Computed values

Crystal, Symmetry, System, Theory, Remark, Result
Tb-Ni-Ir compound Tb2Ni3Ir, "R-3m, rhombohedral", (10-11) face, RPBE, -, DFT-RPBE N2 dissociation barrier starting from the gas-phase molecule 0.53 eV; RPBE energy barrier for N2 dissociation from the molecularly adsorbed state 1.70 eV; transition-state energy ETS for dissociative adsorption of N2 with the RPBE functional 0.53 eV; non-dissociative N2 adsorption energy with the RPBE functional -1.17 eV
erbium osmium silicide ErOsSi, "Pnma, orthorhombic", (1 0 1) face, RPBE, "on (101), nearest to Os and Si", "DFT-RPBE N2 dissociation barrier starting from the gas-phase molecule 0.34 eV; RPBE energy barrier for N2 dissociation from the molecularly adsorbed state 1.24 eV; transition-state energy ETS for dissociative adsorption of N2 with the RPBE functional 0.34 eV; E_ads(dissociated N2, adjacent fragments, RPBE) -1.17 eV"
TiAuAl2, P4/mmm, (111) surface, RPBE, "on (111), nearest to Al and Ti", DFT-RPBE N2 dissociation barrier starting from the gas-phase molecule 1.07 eV; RPBE energy barrier for N2 dissociation from the molecularly adsorbed state 1.53 eV; transition-state energy ETS for dissociative adsorption of N2 with the RPBE functional 1.07 eV
W4TcP5, P-6m2, (10-13) surface, RPBE, "on the WP side of (10−13), nearest to W", "DFT-RPBE N2 dissociation barrier starting from the gas-phase molecule 0.70 eV; RPBE energy barrier for N2 dissociation from the molecularly adsorbed state 1.71 eV; transition-state energy ETS for dissociative adsorption of N2 with the RPBE functional 0.70 eV; E_ads(dissociated N2, adjacent fragments, RPBE) -0.05 eV"
scandium osmium germanide ScOsGe, "P-62m, hexagonal", (11-21) face, RPBE, "on the ScGe side of (11−21), nearest to Os", "DFT-RPBE N2 dissociation barrier starting from the gas-phase molecule 0.72 eV; RPBE energy barrier for N2 dissociation from the molecularly adsorbed state 1.14 eV; transition-state energy ETS for dissociative adsorption of N2 with the RPBE functional 0.72 eV; E_ads(dissociated N2, adjacent fragments, RPBE) -0.43 eV"